We ran r²SCAN on a free-standing (111) slab, 0.71 nm thick, of Al₃Sc (scandium trialuminide) (Pm3̄m) (slab of 3 atomic layers, ordered N adlayer (3.5 atoms/nm²) on the top surface, 300 K, transport along [101̄]) (remark: not checked against measurements) and found that its ballistic conductance per unit width at E − EF = -0.2 eV is 3.62 G₀/nm, its ballistic conductance per unit width at E − EF = -0.1 eV is 3.39 G₀/nm, its ballistic conductance per unit width at E − EF = +0.1 eV is 3.01 G₀/nm and its ballistic conductance per unit width at E − EF = +0.2 eV is 3.42 G₀/nm.

When Cu on S's site in free-standing monolayer 2H-MoS2 is calculated with r2SCAN+rVV10, the equilibrium charge state at midgap is 0.00 e.